DFT results

## Y3C (Immm)
phonons alone in r2SCAN, at 300 K results
conduction-electron mean free path at 300 K calculated with r2SCAN plus any correction for spin-orbit interaction: 2.1 nm
r2SCAN electron-phonon resistivity at 300 K, SOC-corrected where applicable: 97.68 micro-ohm cm

## monoclinic Ag2Pd (C2/m)
phonons alone in r2SCAN, at 300 K results
conduction-electron mean free path at 300 K calculated with r2SCAN plus any correction for spin-orbit interaction: 56.1 nm
r2SCAN electron-phonon resistivity at 300 K, SOC-corrected where applicable: 2.03 micro-ohm cm

## tetragonal NZr2 (P4_2/mnm)
phonons alone in r2SCAN, at 300 K results
conduction-electron mean free path at 300 K calculated with r2SCAN plus any correction for spin-orbit interaction: 5.8 nm
r2SCAN electron-phonon resistivity at 300 K, SOC-corrected where applicable: 27.27 micro-ohm cm

## MoRu3 (P-6m2)
phonons alone in r2SCAN, at 300 K results
conduction-electron mean free path at 300 K calculated with r2SCAN plus any correction for spin-orbit interaction: 4.0 nm
resistivity due to electron-phonon scattering at 300 K: 17.68 micro-ohm cm

## orthorhombic Pt2ScSi (Cmcm)
the Boltzmann equation for a metal (on r2SCAN's electron-phonon coupling, with PBEsol's spin-orbit correction) results
conduction-electron mean free path at 300 K calculated with r2SCAN plus any correction for spin-orbit interaction: 8.1 nm
r2SCAN electron-phonon resistivity at 300 K, SOC-corrected where applicable: 33.35 micro-ohm cm
line resistivity at 8 nm linewidth and 300 K (square cross-section, r2SCAN with any spin-orbit coupling correction): 32.5 micro-ohm cm
τ_Drude(300 K): 11.7 fs
resistivity anisotropy ρ_max/ρ_min (r2SCAN, with any spin-orbit correction): 3.21
phonon-limited resistivity at 300 K along the most conductive direction (r2SCAN, with any spin-orbit correction): 20.42 micro-ohm cm

## hexagonal ScSnTh (P6_3/mmc)
the Boltzmann equation for a metal (on r2SCAN's electron-phonon coupling, with PBEsol's spin-orbit correction) results
conduction-electron mean free path at 300 K calculated with r2SCAN plus any correction for spin-orbit interaction: 3.1 nm
resistivity due to electron-phonon scattering at 300 K: 47.94 micro-ohm cm
line resistivity at 8 nm linewidth and 300 K (square cross-section, r2SCAN with any spin-orbit coupling correction): 37.9 micro-ohm cm
Drude momentum relaxation time of electrons at 300 K in r2SCAN, with any spin-orbit coupling correction included: 7.9 fs
resistivity anisotropy ρ_max/ρ_min (r2SCAN, with any spin-orbit correction): 2.35
phonon-limited resistivity at 300 K along the most conductive direction (r2SCAN, with any spin-orbit correction): 29.57 micro-ohm cm

## cubic ReRhTi2 (Fm-3m)
the Boltzmann equation for a metal (on r2SCAN's electron-phonon coupling, with PBEsol's spin-orbit correction) results
conduction-electron mean free path at 300 K calculated with r2SCAN plus any correction for spin-orbit interaction: 27.3 nm
r2SCAN electron-phonon resistivity at 300 K, SOC-corrected where applicable: 14.59 micro-ohm cm
line resistivity at 8 nm linewidth and 300 K (square cross-section, r2SCAN with any spin-orbit coupling correction): 49.3 micro-ohm cm
Drude momentum relaxation time of electrons at 300 K in r2SCAN, with any spin-orbit coupling correction included: 50.1 fs
resistivity anisotropy ρ_max/ρ_min (r2SCAN, with any spin-orbit correction): 1.00
phonon-limited resistivity at 300 K along the most conductive direction (r2SCAN, with any spin-orbit correction): 14.59 micro-ohm cm

## ScHf4N5 (I4/m)
the Boltzmann equation for a metal (on r2SCAN's electron-phonon coupling, with PBEsol's spin-orbit correction) results
conduction-electron mean free path at 300 K calculated with r2SCAN plus any correction for spin-orbit interaction: 6.0 nm
r2SCAN electron-phonon resistivity at 300 K, SOC-corrected where applicable: 14.64 micro-ohm cm
line resistivity at 8 nm linewidth and 300 K (square cross-section, r2SCAN with any spin-orbit coupling correction): 20.1 micro-ohm cm
τ_Drude(300 K): 5.56 fs
resistivity anisotropy ρ_max/ρ_min (r2SCAN, with any spin-orbit correction): 1.13
phonon-limited resistivity at 300 K along the most conductive direction (r2SCAN, with any spin-orbit correction): 13.53 micro-ohm cm